Computed values

With transition-state theory on r2SCAN+rVV10, we obtain for the reaction O-[C3H9Si]* + Hf(NMe2)4 → O-Hf(NMe2)3* + [C3H9Si]NMe2 (Hf(NMe2)4 = tetrakis(dimethylamido)hafnium) at a full inhibitor layer of chlorotrimethylsilane (bound by SiMe3Cl + H* → SiC3H9* + HCl; 2.5 per nm²), less one molecule per cell, on amorphous HfO2 surface bearing 6.7 OH groups per nm² (1.19 nm² supercell, gas pressure 10 Pa) (remark: not checked against measurements; from a constrained structure, not a true saddle; one patch of a glass that a learned potential made; other bonds change too; with estimated vibrations) a log10 of the net rate per site in s⁻¹ at 150 °C, for this reaction in the absence of competing ones of -7.3, a log10 of the net rate per site in s⁻¹ at 250 °C, for this reaction in the absence of competing ones of -7.4 and a log10 of the net rate per site in s⁻¹ at 350 °C, for this reaction in the absence of competing ones of -7.4. With r2SCAN ΔSCF on r2SCAN+rVV10 geometries, we obtain for a Si atom (in C6H18N3Si; bonded to 3 N, and to Ru of the surface) of reacted SiH(NMe2)3 (split into C6H18N3Si (on Ru) and H (on Ru)) on clean (110) surface of RuAl (surface coverage 1.00 nm⁻²) (remark: not checked against measurements; other products may be lower) a core-level Si 2p3/2 binding-energy shift (relative to Si bonded to H and 3 N in gaseous SiH(NMe2)3, after adding the adsorbate-free surface's work function) of -0.95 eV, an initial-state part of the Si 2p3/2 shift (relative to Si bonded to H and 3 N in gaseous SiH(NMe2)3, after adding the adsorbate-free surface's work function) of 1.60 eV and a final-state (screening) part of the Si 2p3/2 shift (relative to Si bonded to H and 3 N in gaseous SiH(NMe2)3, after adding the adsorbate-free surface's work function) of -2.55 eV. Calculations on a Mo atom (bonded to 2 O and 2 Cl, and to 2 Si and 2 Ni of the surface) of intact adsorbed MoO2Cl2 on bare (010) surface of NiSi (space group Pnma, b < a and b < c) (surface coverage 0.89 nm⁻²) with RPBE ΔSCF on r2SCAN+rVV10 geometries (remark: not checked against measurements; the thin slab distorts; the surface is metastable, as it has a lower form; less sure for a transition metal in a compound) yield a Mo 3d5/2 core-electron binding energy shift (ΔCEBE) from Mo attached to 2 O and 2 Cl in an isolated MoO2Cl2 molecule after adding the work function of the surface without adsorbate of -5.90 eV. Calculations on C14 HfAl2 [P63/mmc, no. 194] (geometry optimized at the r²SCAN level) with r2SCAN yield a ρ₀λ product along a (constant mean free path approximation) of 39.4 ×10⁻¹⁶ Ω m², a resistivity–mean free path product for transport along c, constant-λ approximation of 39.8 ×10⁻¹⁶ Ω m² and a ρλ product (constant mean free path, from the direction-averaged conductivity) of 39.5 ×10⁻¹⁶ Ω m². With r2SCAN+rVV10, we obtain for a surface In atom (bonded to 5 O and F; 1.3 Å below the surface's top heavy atom; one of 3 alike) of fluorinated bixbyite-type In2O3(111) with 3.4 F atoms/nm² in bridge sites an In-O bond length (min) of 2.14 Å, an In-O bond length (max) of 2.27 Å and a bond length d(In-F) of 2.27 Å. With CCSD(T)//ωB97X-D3(BJ), we obtain for the O⁻ + IrH2⁺ ion-pair channel of gas-phase Ir(O)H2 under electron impact (remark: not checked against measurements; some of this molecule's thresholds have a large triples correction) a minimum energy thermochemically required for the reaction at 0 K of 11.90 eV. Calculations on the gas-phase ion-pair formation e⁻ + Ni(MeCp)H → Ni(MeCp)⁺ + H⁻ + e⁻ with B2GP-PLYP-D3(BJ)//ωB97X-D3(BJ) (remark: not checked against measurements; a ground state's spin is unsure) yield a minimum energy thermochemically required for the reaction at 0 K of 8.94 eV. Calculations on polar orthorhombic (Pca21) HfO2 with Al on 6.25% of the cation sites, Y on 6.25% of the cation sites and compensating vacancies on 3.12% of the O sites (stress-free, one quasi-random Hf28Al2Y2O62 cell, lowest unconstrained path found for polarization reversal in 32 formula units) with PBEsol (remark: not checked against measurements; the polar phase is strongly distorted) yield a polarization switching barrier of 26.1 meV per formula unit. With HSE06, we obtain for Rh on a lattice site in c-Si a closest rhodium–silicon distance, charge state +1 of 2.35 Å, a distance of the Rh atom from the lattice site, charge +1 of 0.06 Å, a closest rhodium–silicon distance, charge state 0 of 2.31 Å, a distance of the Rh atom from the lattice site, charge 0 of 0.11 Å, a closest rhodium–silicon distance, charge state -1 of 2.26 Å and a distance of the Rh atom from the lattice site, charge -1 of 0.31 Å. With ωB97M-V//ωB97X-D3(BJ), we obtain for gaseous Hf(NEt2)2⁻ (anion of: bis(diethylamido)hafnium) (remark: more diffuse functions might bind the anion more) a spin multiplicity of the lowest electronic state of 2. Calculations on the gas-phase EI fragmentation ZnCl(OH) + e⁻ → [Zn(OH)]⁺ + Cl + 2e⁻ with r2SCAN-D4//ωB97X-D3(BJ) (remark: not checked against measurements) yield a minimum energy thermochemically required for the reaction at 0 K of 13.31 eV. With ωB97M-V//ωB97X-D3(BJ), we obtain for the gas-phase dissociation Si(vinyl)F2⁺ → SiF2 + C2H3⁺ (remark: not checked against measurements) a reaction energy for dissociation at 0 K of 3.06 eV. Calculations on a 2-atom niobium nucleus on the clean TiN(100) surface (lowest-energy isomer identified, without surface reaction) with PBEsol (remark: the same calculation in r2SCAN+rVV10 missed its lab check; the program warned about an electronic state) yield an E_b/n relative to isolated gas-phase atoms (positive = bound) of 5.46 eV. With HSE06 on r2SCAN+rVV10 geometries, we obtain for tetragonal (P42/nmc) HfO2 with In on 18.8% of the cation sites and compensating vacancies on 4.69% of the O sites (stress-free, one quasi-random Hf26In6O61 cell) (remark: the same calculation in r2SCAN+rVV10 missed its lab check; the tetragonal cell is distorted, and is tetragonal only on average) a relative energy (polar Pca2_1 phase = 0) of -18.9 meV per formula unit. With PBE0-D3(BJ) on r2SCAN+rVV10 geometries, we obtain for one Ne atom in OH-containing amorphous SiO2 (OH/Si molar ratio 1/6, cell composition Si36O75H6) (most stable site in a single supercell, center 3.03 Å from the nearest unperturbed host atom, shortest guest–host distance d(Ne–O) = 3.04 Å) (remark: not checked against measurements; the glass is a bond-switching model) an E(host + dissolved gas) − E(host) − E(free gas) of -0.09 eV. With HSE06, we obtain for interstitial O in InGaZnO4 [P2/m] (Ga and Zn ordered in rows, charge +1, spin 1/2, about Cs symmetry, nucleus: O with 1 O at 1.31 Å, 1 Ga at 2.04 Å and 1 In at 2.31 Å, part of the defect and with the most spin) (remark: the state is in doubt) a ¹⁷O A-tensor eigenvalue of smallest magnitude of 40.9 MHz, a ¹⁷O HFC principal value A_ii (second largest in magnitude) of 44.4 MHz, a ¹⁷O A-tensor eigenvalue of largest magnitude of -213 MHz and a core-polarization contribution to the ¹⁷O isotropic hyperfine coupling constant of 70.8 MHz.